Simulation summary

AgS2Sc (space group I41md) / r2SCAN / net magnetization: 0.00 μB/atom
Li3O (space group R-3) / r2SCAN / net magnetization: 0.00 μB/atom